PBEsol on HSE06 geometries gives Mg on Si's site next to interstitial F in 4H-SiC (P63mc) (4H polytype, charge 0, spin 1/2, on the quasi-cubic site of Si, about Cs symmetry, nucleus: F with 1 C at 1.44 Å and 1 Mg at 1.79 Å, part of the defect, 2.38 Å from the atom with the most spin) a net spin within the atom's Voronoi cell of 0.021 electrons.

rev-vdW-DF2 predicts that the cyclo-C(CH$_2$CH$_3$)(SiI$_3$)CHCHCHCH adsorption structure on CoSi$_2$(110) with Co/Si surface termination has a change in zero-point energy upon adsorption of 0.01 eV, a sum of net atomic Bader charges over the adsorbate of 0.13 e, a ΔΦ$_{ads}$ at an area of 1.62 nm² per adsorbate of -0.79 eV and a maximum harmonic vibrational wavenumber of the adsorbate of 3134 1/cm.

PBEsol ΔSCF on HSE06 geometries gives an O atom (bonded to 3 Si at 1.71 to 1.87 Å; 2.3 Å from the defect's centre; 0.5 Å into the 4H-SiC from the interface) at a Si vacancy (charge +1; spin moment 1 μB; 2.2 Å into the 4H-SiC from the interface) in a stack of SiO2 on 4H-SiC(11-20) (remark: atoms' shifts narrowly missed their lab check; one small model of the interface; the mean of any spin-split line; includes a wider rearrangement of the stack; atoms move off their sites) an O 1s core-level shift (CLS) referenced to the same atom in the defect-free cell of 1.86 eV.

HSE gives a Si atom occupying a Hf lattice site neighboring a W atom occupying a Hf lattice site in HZO (Pc, No. 7) (atomically ordered alloy, global-minimum geometry for each charge state q) (remark: not checked against measurements) a ∂E^f/∂ε$_{biax}$, (001) plane, tensile ε > 0, q = +2, E$_F$ = VBM of -37 meV/% and a rate of change of formation energy with axial tensile strain, stress applied along [100] only, charge +2, electron chemical potential at the valence band maximum of -118 meV/%.

r²SCAN ΔSCF predicts that an O atom (neighbours Zn at 1.88 Å (which has 3 O), Zn at 1.88 Å (3 O), Zn at 1.99 Å (3 O), In at 2.28 Å (5 O); 2.93 Å from the defect) at an O vacancy holding one H (charge +1; as H on metal; the missing O was bonded to 1 Ga and 2 Zn; nearest metals Ga at 1.9 Å, Zn at 1.9 Å, Zn at 2.5 Å, Ga at 3.3 Å and Zn at 3.4 Å) in amorphous oxide with a metal composition of In:Ga:Zn = 1:1:2 (remark: not checked against measurements; a learned potential made the glass; without the cell's charged background, about 0.2 eV higher per unit of positive charge) has an O 1s core-level binding energy shift relative to the O average in the defect-free film of 0.74 eV.

r²SCAN+rVV10 predicts that the etch step *Ga + *PH2 + HF(g) → *Ga-F + PH3(g) (HF turning PH2 into PH3; once the site has reacted with 2 HF) on clean GaP(110) (1.25 nm² supercell) (remark: not checked against measurements; a better way to the gas may need less; includes a rearrangement after desorption) has an energy required to desorb the volatile reaction product of 1.12 eV.

r²SCAN+rVV10 predicts that SiH(NMe2)3 adsorbed on Si0.5Ge0.5(100), with OH on each dimer's Si and H on its Ge, on alternate sides of the row (non-dissociative adsorption, θ = 0.82 nm⁻²) (remark: one random arrangement of the alloy) has a substrate deformation energy E$_{def}$,sub of 0.21 eV, a ΔE$_{def}$ of the adsorbate of 0.10 eV, an interaction energy between the distorted adsorbate and distorted surface of -1.15 eV and a nonlocal correlation contribution to the adsorption energy (dispersion) of -0.52 eV.

HSE06 ΔSCF on r²SCAN+rVV10 geometries predicts that an N atom (bonded to 3 Si, and to Hf of the surface) of intact adsorbed trisilylamine on clean m-HfO$_2$(-111) (θ = 0.76 nm⁻²) (remark: its lab check passed, but had no case like this; at best metastable, as a reacted form is lower) has a N 1s core-level binding energy (CLBE, from the surface's pre-adsorption vacuum level, aligned to one measured peak) of 403.30 eV.

r²SCAN with semicore states gives a Zn atom (bonded to 4 O at 1.90 to 1.99 Å) in amorphous oxide with a metal composition of In:Ga:Zn = 5:1:6 (undefected host, quenched structure no. 6) (remark: such values missed their lab check; a learned potential made the glass) a ⁶⁷Zn C_Q of 21.9 MHz.

LAK on r²SCAN geometries gives an In atom (bonded to 5 O; 3.70 Å from the defect) at an O vacancy (charge 0; the missing O was bonded to 2 In, 1 Ga and 1 Zn; nearest metals Zn at 1.5 Å, Ga at 1.6 Å, In at 2.7 Å, In at 2.7 Å and Zn at 3.2 Å) in amorphous oxide with a metal composition of In:Ga:Zn = 2:1:2 (remark: such values missed their lab check, which had only other elements; a learned potential made the glass) a nuclear quadrupole interaction constant C_Q(¹¹⁵In) of 201 MHz.

r²SCAN+rVV10 gives neodymium-doped ZrO$_2$, antipolar orthorhombic phase (Pbca), 6.25% of cation sites doped, 1.56% of oxygen sites vacant as compensation (lattice-matched to the polar phase's (111) plane under -2% biaxial strain, own minimum-energy orientation, cation disorder from a single Zr$_{30}$Nd$_2$O$_{63}$ SQS) an effective coordination number of Nd of 6.4, an average bond length l$_{av}$ of Nd of 2.326 Å, an effective coordination number of Zr of 6.7, an average bond length l$_{av}$ of Zr of 2.134 Å, an effective coordination number of O of 3.4 and an average bond length l$_{av}$ of O of 2.138 Å.

r²SCAN predicts that O diffusion along the coincidence interface of Rh(111) with N-terminated wurtzite AlN(000-1) (matched at 4:3 surface cells, rotated by 30°, AlN strained by -0.1% and -0.1%) (remark: this method missed its lab check; an idealized interface; metastable, as the host can rebuild around the defect) has a diffusion barrier of interstitial O along [-101] of 1.00 eV and a diffusion barrier of interstitial O along [1-21] of 1.00 eV.

DD-RSH-CAM gives B on Zr's site in ZrSiO4 (I41/amd) (remark: this method missed its lab check) a (+3/+2) defect level above the top of the valence band of 1.36 eV and a (+3/+2) defect level below the bottom of the conduction band of 6.64 eV.

PBEsol at r²SCAN's lattice predicts that substitutional S neighboring substitutional S in cubic diamond (carbon) (Cs-symmetric defect, net charge -2) has a mean bond length d_S–C from the defect S to its 2 nearest C atoms (96-atom host supercell, 1×1×1 k-mesh) of 1.672 Å.

transition-state theory on HSE06-D3(BJ)//r²SCAN+rVV10 with a ωB97M-V cluster correction gives the etch step (*Ge)(*GeH)2Ge(OH) + HF(g) → (*GeH)2GeF(OH) + *GeH (HF breaking the Ge-Ge back bond) on Ge(110), with one H on each top Ge atom (1.36 nm² cell) (remark: r2SCAN+rVV10 missed its lab check on barriers) a log10 of the rate of passage through the TS in s⁻¹ per free site from the gas-phase reactant at 1 Torr and 25 °C of -22.7, a log10 of the rate of passage through the TS in s⁻¹ per free site from the gas-phase reactant at 1 Torr and 250 °C of -11.6, a log10 of the rate of passage through the TS in s⁻¹ per free site from the gas-phase reactant at 1 Torr and 600 °C of -5.6, a log base 10 of the per-second reaction rate constant of the adsorbed species at 25 °C of -21.1, a log base 10 of the per-second reaction rate constant of the adsorbed species at 250 °C of -6.7 and a log base 10 of the per-second reaction rate constant of the adsorbed species at 600 °C of 1.0.

harmonic transition-state theory on r²SCAN+rVV10//rev-vdW-DF2 predicts that the reaction HF* → F* + H* on Si-terminated C54-TiSi2(111) precovered with 15.4 F per nm² (1.36 nm² cell) (remark: the same calculation in rev-vdW-DF2 missed its lab check on clean surfaces' barriers; the surface itself rearranges; the layer rearranges into a lower form than its reference; the layer has a lower arrangement that the search missed; counts from the reactant's rearranged layer; may include a further rebuilding of the surface) has a 200 °C forward rate constant, log10(k/s⁻¹) of 8.1, a 300 °C forward rate constant, log10(k/s⁻¹) of 8.7 and a 400 °C forward rate constant, log10(k/s⁻¹) of 9.2.

r²SCAN predicts that a Ga atom (bonded to 4 O; to 5 O without the defect; 3.71 Å from the defect) at an O vacancy holding two H (charge 0; as two H on metals; the missing O was bonded to 3 In and 1 Ga; nearest metals Ga at 1.9 Å, In at 2.3 Å, In at 2.4 Å, In at 2.8 Å and Zn at 3.3 Å) in low-density a-InGaZnO$_4$ (ρ = 5.53 g/cm³) (remark: such values missed their lab check; a learned potential made the glass; includes a lasting rearrangement of the glass) has a ⁷¹Ga quadrupole coupling constant (C_Q) of 14.5 MHz and an EFG asymmetry parameter η of 0.64.

RPBE on r²SCAN geometries predicts that an Bi atom occupying an Ta site in amorphous Ta$_{75}$Si$_{25}$ (sample mean, one value per site) (remark: not checked against measurements; a learned potential made the glass; only 2 sites gave a value; sites were chosen for an easy hop of the host's atom) has an E$_{bind}$ to an adjacent Ta vacancy (> 0 for attraction) of 0.67 eV.

HSE06-D3(BJ)//r²SCAN+rVV10 with a CCSD(T) cluster correction predicts that the etch step Br2(g) → Br (held as an anion, near the surface but with no covalent bond to it) + Br (on a further Si and its neighbour Si), with the surface's Si-Si parted (the first reaction of Br2 near the Si-Si chain bond of (*Si)(*SiH)2SiBr) on Si(110):H (1 H per top Si) (1.25 nm² supercell) (remark: not checked against measurements) has an E$_{ads}$ of the reactant (negative if bound) of -0.34 eV and a product energy minus the sum of the isolated reactant energies of 0.42 eV.

PBEsol ΔSCF on r²SCAN+rVV10 geometries predicts that an F atom (in C4F5; bonded to C, and to Si of the surface) of reacted octafluorocyclobutane (split into C4F5 (on N and Si) and 3 × F (on Si)) on bare β-Si3N4(0001) (coverage 0.67 per nm²) (remark: its lab check passed, but had no case like this; the surface is metastable, as it has a lower form; other products may be lower) has a F 1s core-level binding energy (CLBE, from the surface's pre-adsorption vacuum level, aligned to one measured peak) of 693.47 eV.

r²SCAN gives a C atom occupying a P lattice site neighboring P on the In site in zinc-blende indium phosphide (charge +1, C3v symmetry, local vibrational mode: the 6th highest of 8 found about its light atoms, mostly of atoms other than the defect's P and C, 2-fold degenerate, in a phonon gap) (remark: further local modes may be missing) a fraction of the mode's kinetic energy on one P atom 2.33 Å from the defect P (largest among 3 such atoms) of 0.28, a fraction of the mode's kinetic energy on one P atom 2.33 Å from the defect P (2nd largest among 3 such atoms) of 0.28 and a fraction of the mode's kinetic energy on one P atom 2.33 Å from the defect P (3rd largest among 3 such atoms) of 0.28.

r²SCAN gives the V_Si–S complex in cobalt monosilicide (P2$_1$3, No. 198) (7 Co and 6 Si around the sulfur atom) (remark: rough, from a coarse k-mesh) an Ω$_{rel}$ of 1.0 Å3.

transition-state theory on RPBE predicts that an adsorbed Sb monomer on TiN(111) with a full NH overlayer that continues the N sublattice (remark: the same calculation in r2SCAN+rVV10 missed its lab check on barriers; it may desorb before it hops; it has partly or wholly broken a bond of the surface; an idealized termination; the prefactor is assumed, and may be tenfold off) has a jump rate per path along the easiest diffusion direction at 25 °C of 0.24 s⁻¹, a jump rate per path along the easiest diffusion direction at 100 °C of 150 s⁻¹, a jump rate per path along the easiest diffusion direction at 250 °C of 250000 s⁻¹ and a jump rate per path along the easiest diffusion direction at 400 °C of 1.6e+07 s⁻¹.

HSE gives a Cl interstitial defect in Al$_3$GaP$_4$ (P-43m, No. 215) (ordered structure, atoms exchanged with the bulk elements) (remark: a lower state may be missing; not checked against measurements) an energy of defect formation with the Fermi level at the gap centre of 2.27 eV, a thermodynamically stable charge state at E$_F$ = E$_{VBM}$ + E$_g$/2 of 1 e, a formation energy in the +1 charge state with the Fermi level at the valence band maximum of 1.12 eV and a formation energy in the -1 charge state with the Fermi level at the valence band maximum of 3.85 eV.

r²SCAN gives substitutional Ru on Ni sites at the Σ11 (113)[1-10] symmetric tilt grain boundary of fluorite-type NiSi$_2$ (one segregated atom for every 0.72 nm² of boundary) (remark: not checked against measurements; the cut leaves faces that lie above the crystal's plain ones) a solute-induced change in the work of separation per solute atom in the Rice-Wang model, solute staying where cleavage leaves it (negative = embrittling) of 0.85 eV, a ΔW$_{sep}$ (solute at its as-cleaved surface site) of 0.19 J/m² and a surface segregation energy from a substitutional site in bulk NiSi$_2$, solute left at its as-cleaved site (negative if bound) of 0.74 eV.

harmonic transition-state theory on optB88-vdW//rev-vdW-DF2 gives the dissociation of adsorbed MoOF$_4$ into adsorbed MoF$_4$ and O on Zn-precovered Mo(110) (14.3 Zn atoms per nm²) (1.12 nm² surface supercell) (remark: the same calculation in rev-vdW-DF2 missed its lab check on clean surfaces' barriers; DFT didn't follow the whole path; may be too fast, as any rise to the separated fragments isn't counted) a 200 °C forward rate constant, log10(k/s⁻¹) of -5.1, a 300 °C forward rate constant, log10(k/s⁻¹) of -2.0, a 400 °C forward rate constant, log10(k/s⁻¹) of 0.1 and a log10 of the fraction of gas-phase collisions with the surface that lead to reaction at 300 °C of -6.2.

rev-vdW-DF2//r²SCAN+rVV10 gives the reaction Cu(PF3)* + PF3(g) → Cu(PF3)2* at a top Cu atom (originally bonded to 4 Cl) on CuCl$_2$(001) surface (surface unit cell of 1.67 nm²) (remark: not checked against measurements; a lower magnetic state may exist; a state may be metastable; an electron also moves, which the equation doesn't show; another spin state is close in energy; its electronic state is in doubt) a ligand-uptake reaction energy of -0.36 eV.

G0W0@ωB97X-D3(BJ)//ωB97X-D3(BJ) predicts that gaseous PCl (name: phosphorus monochloride) (remark: not checked against measurements) has an ionization energy of occupied level 7, counted from the highest, degenerate levels grouped of 26.4 eV.

HISS gives a Cu atom occupying a Zn lattice site neighboring a vacant Zn site in wurtzite zinc oxide (total magnetization (μB): 3 for q = 0, 2 for q = -1) (remark: from an extrapolated curve; such barriers missed their lab check, and real ones can be far lower) an E$_b$,n (classical, CC diagram, q = 0 before capture) of 0.25 eV and a classical barrier for hole capture at charge state -1 (configuration-coordinate diagram) of 0.04 eV.

r²SCAN+rVV10 predicts that the band of the wag of CH2 bonded to C and Ir (mixed with the rock of CH3 bonded to C; one mode per cell) at the reacting site before the step Et* + H* → C2H6 (earlier: C2H6 dissociates at a bond to H) on Ir(111) (clean) (1.0 nm² supercell) (remark: such values missed their lab check in r2SCAN+rVV10) has a ν̃_harm of 1160 1/cm and a harmonic frequency with H replaced by D of 931 1/cm.

rev-vdW-DF2//r²SCAN+rVV10 gives the reaction Sn* + 4 F* + CF3COOH(g) → Sn vacancy + SnF3(CF3COO)(g) + HF(g) at a top Sn atom (originally bonded to 5 O and 1 F) on fluorinated rutile SnO2(110), with 9.3 F per nm² (1.29 nm² cell) (remark: r2SCAN+rVV10 missed its lab check on which materials etch; sensitive to the slab's thickness) an energy change of the overall reaction per etched atom of 4.66 eV.

r²SCAN predicts that a Cd atom occupying a N lattice site in dititanium nitride (P4$_2$/mnm, No. 136) has a Cd site moment, m(Cd) of 0 μ_B, an Ω$_{rel}$ of 17.1 Å3, a nearest Cd–Ti separation of 2.36 Å and a nearest Cd–N separation of 2.70 Å.